Simulation summary

Calculations on VNb31Ge15B in Cm, monoclinic with DFT-r2SCAN yield an E_form of -0.50 eV atom⁻¹.